(101) BaIr2P2 surface [I4/mmm, No. 139], 3.8 Å thin film / DFT-PBEsol / mean distance to the nearest neighbour: 2.442 Å / distance between the film's outermost nuclei: 2.422 Å / shortest distance between two atoms: 2.246 Å
Ta3NbC4 [P4/mmm, No. 123] / DFT-PBE / formation energy: -0.65 eV/atom
Pd4Se3S5 [R3, No. 146] / DFT-PBE / volume: 18.7 Å³/atom
rock-salt MgSe [Fm-3m], (001) surface, 13.6 Å film / DFT-PBEsol / electron affinity: 3.52 eV
(10-10) alpha-mercury(II) sulfide surface, 4.8 Å thin film / DFT (LDA) (remark: doubtful: a label or description may not fit the structure that was computed) / electron affinity: 4.94 eV
FePdSi2 [P21], (100) surface, 13.9 Å film / RPBE (remark: doubtful) / theoretical band gap: 0.00 eV
(11-20) BaAgBi surface [P6_3/mmc, No. 194], 9.8 Å thin film / DFT (r2SCAN) / mean distance to the nearest neighbour: 3.019 Å / distance between the film's outermost nuclei: 7.706 Å / shortest distance between two atoms: 2.766 Å
Cd3FeO4 [Fmmm, No. 69] / DFT-PBE (remark: not the ground state) / mean distance from Cd to its 4 nearest neighbours: 2.272 Å
PdAs2 (palladium diarsenide), (001)-oriented film, roughly 9 Å in thickness, outermost As sites occupied by Sb / DFT-PBEsol / density of states within about 0.2 eV of the Fermi level: 0.391 states/eV per atom
(11-20) AuSbTe2 surface [R3m, No. 160], 4.1 Å thin film / PBE+D3(BJ) (remark: doubtful: it includes the strain energy of another functional's geometry) / surface energy: 0.57 J/m2
Sn3Si7 [Cm], neutral Sn vacancy (site 1 of 3), 30-atom cell, Sn-rich / PET-OMat-S (machine-learned potential) / formation energy: 2.77 eV
CuInAl [Fmmm, No. 69] / DFT-PBEsol / density of states within about 0.2 eV of the Fermi level: 0.355 states/eV per atom
KRbTa2O6 [C2/m, No. 12] / hybrid DFT (HSE06) / theoretical band gap: 5.11 eV
TaSiC2 [R3m], (11-20) surface, 6.4 Å film / optB88-vdW / ionization energy: 4.55 eV
GeH (germanium monohydride), free-standing 2D crystal / rSCAN / electron affinity: 3.59 eV
GaAl4P5 [R3m], (11-20) surface, 3.9 Å film / HSE03 / theoretical band gap: 2.70 eV